{"compound": "Heusler MnCu₂Sb", "method": "PBEsol+SOC", "density of states within about 0.2 eV of the Fermi level [states/eV per atom]": 0.450, "largest spin moment on one atom [μB]": 3.640, "largest orbital moment on one atom, in size [μB]": 0.026}
{"compound": "LuScGe2", "space_group": "Amm2", "method": "hybrid DFT (HSE06)", "density of states within about 0.2 eV of the Fermi level [states/eV per atom]": 0.372, "mean Fermi velocity [10⁵ m/s]": 6.226}
{"compound": "Y₂HfIn₂", "space_group": "Immm", "method": "DFT (r2SCAN)", "density of states within about 0.2 eV of the Fermi level [states/eV per atom]": 1.047, "Drude plasma energy (mean over directions) [eV]": 3.131, "resistivity times mean free path, ρλ (mean over directions) [10⁻¹⁶ Ω m²]": 17.57}
{"compound": "La₂YHf", "space_group": "Pmmm", "method": "hybrid DFT (HSE06)", "density of states within about 0.2 eV of the Fermi level [states/eV per atom]": 0.734, "mean Fermi velocity [10⁵ m/s]": 4.263}
{"compound": "ScAg₅Si", "space_group": "P4/mmm", "method": "DFT (PBEsol)", "density of states within about 0.2 eV of the Fermi level [states/eV per atom]": 0.499}
{"compound": "In2Al3N3P2", "space_group": "R3m", "system": "on the lattice of Ga2Al3N3P2", "method": "BLYP", "density of states within about 0.2 eV of the Fermi level [states/eV per atom]": 0.106}
{"compound": "Y₂CuSn", "space_group": "P4/mmm", "system": "at the lattice parameters of Y₂AgSn", "method": "DFT (PBEsol)", "density of states within about 0.2 eV of the Fermi level [states/eV per atom]": 0.923, "mean Fermi velocity [10⁵ m/s]": 2.835, "Drude plasma energy (mean over directions) [eV]": 3.442, "Drude plasma energy (in the basal plane) [eV]": 3.574, "Drude plasma energy (along c) [eV]": 3.160, "resistivity times mean free path, ρλ (mean over directions) [10⁻¹⁶ Ω m²]": 15.53}
{"compound": "Ti₂IrAl₅", "space_group": "C222", "method": "DFT (r2SCAN)", "density of states within about 0.2 eV of the Fermi level [states/eV per atom]": 0.469}
{"compound": "Ag₃Ge", "space_group": "Pm-3m", "method": "vdW-DF3-opt2", "density of states within about 0.2 eV of the Fermi level [states/eV per atom]": 0.330, "mean Fermi velocity [10⁵ m/s]": 10.05}
{"compound": "Lu₃AsS₂", "space_group": "P-3m1", "method": "DFT (PBEsol)", "density of states within about 0.2 eV of the Fermi level [states/eV per atom]": 0.337, "shear modulus (Hill average) [GPa]": 58.78, "Young's modulus (Hill average) [GPa]": 147.7, "elastic constant C11 [GPa]": 174.9, "elastic constant C12 [GPa]": 52.69, "elastic constant C13 [GPa]": 74.91}
{"compound": "Ta₂Co", "space_group": "I4/mcm", "method": "MS0", "remark": "doubtful: the average over energy may be far from the value at the Fermi level itself, and can even change the other way", "density of states within about 0.2 eV of the Fermi level [states/eV per atom]": 0.860}
{"compound": "Sc3N2S", "space_group": "Immm", "method": "TPSS", "density of states within about 0.2 eV of the Fermi level [states/eV per atom]": 0.229}
{"compound": "Ni₂AgAl₃", "space_group": "Cmmm", "method": "DFT (PBEsol)", "density of states within about 0.2 eV of the Fermi level [states/eV per atom]": 0.305, "shear modulus (Hill average) [GPa]": 56.56, "Young's modulus (Hill average) [GPa]": 150.9, "Poisson's ratio (Hill average)": 0.334, "longitudinal speed of sound in a polycrystal [km/s]": 5.913, "transverse speed of sound in a polycrystal [km/s]": 2.953}
{"compound": "YCuAu₄", "space_group": "R3m", "method": "DFT (r2SCAN)", "density of states within about 0.2 eV of the Fermi level [states/eV per atom]": 0.523, "Drude plasma energy (mean over directions) [eV]": 3.692, "Drude plasma energy (in the basal plane) [eV]": 3.722, "Drude plasma energy (along c) [eV]": 3.631, "resistivity times mean free path, ρλ (mean over directions) [10⁻¹⁶ Ω m²]": 17.54, "resistivity times mean free path, ρλ (in the basal plane) [10⁻¹⁶ Ω m²]": 16.27}
{"compound": "Hf₂TiSe₆", "space_group": "R-3", "system": "(0001) plane strained biaxially by -3%", "method": "HSE06+D3(BJ)", "density of states within about 0.2 eV of the Fermi level [states/eV per atom]": 0.043, "energy relative to the unstrained cell [meV/atom]": 21.21, "mean in-plane stress, positive in tension [GPa]": -5.161}
{"compound": "VMo", "space_group": "P4/nmm", "method": "optPBE-vdW", "density of states within about 0.2 eV of the Fermi level [states/eV per atom]": 0.758, "mean Fermi velocity [10⁵ m/s]": 5.533}
{"compound": "AgNb₂B₆", "space_group": "P6/mmm", "system": "at the lattice parameters of MgNb₂B₆", "method": "DFT (LDA)", "density of states within about 0.2 eV of the Fermi level [states/eV per atom]": 0.314}
{"compound": "PtAg", "space_group": "P63/mmc", "method": "revTPSS", "density of states within about 0.2 eV of the Fermi level [states/eV per atom]": 0.405, "mean Fermi velocity [10⁵ m/s]": 8.396}
{"compound": "A15 Nb3Si", "space_group": "Pm-3n", "system": "+0.5% uniaxial strain along [110]", "method": "MS-PBEl", "density of states within about 0.2 eV of the Fermi level [states/eV per atom]": 1.302, "energy relative to the unstrained cell [meV/atom]": 0.218, "uniaxial stress, positive in tension [GPa]": 1.000}
{"compound": "SrMgInAl₂", "space_group": "Imm2", "method": "DFT (LDA)", "density of states within about 0.2 eV of the Fermi level [states/eV per atom]": 0.264}
{"compound": "LaFeGe3", "space_group": "I4mm", "method": "mBEEF", "density of states within about 0.2 eV of the Fermi level [states/eV per atom]": 0.457}
{"compound": "Li₅AgCu₄", "space_group": "Cmmm", "method": "rev-vdW-DF2", "density of states within about 0.2 eV of the Fermi level [states/eV per atom]": 0.319}
{"compound": "Co₂AgAl₃", "space_group": "P4/mmm", "method": "hybrid DFT (HSE06)", "density of states within about 0.2 eV of the Fermi level [states/eV per atom]": 0.315}
{"compound": "NiAuTe", "space_group": "F-43m", "method": "MGGAC", "density of states within about 0.2 eV of the Fermi level [states/eV per atom]": 0.510, "mean Fermi velocity [10⁵ m/s]": 6.132}